compound & space group & case & theory & result \\
\hline
Cd3BiI3 & Pm & - & r2SCAN & lowest zone-center optical phonon frequency (negative if imaginary) 15.61 cm^-1 \\
Cu10GeSn & C2/m, #12 & at 6 gigapascals & r2SCAN & volume 12.1 A^3/atom \\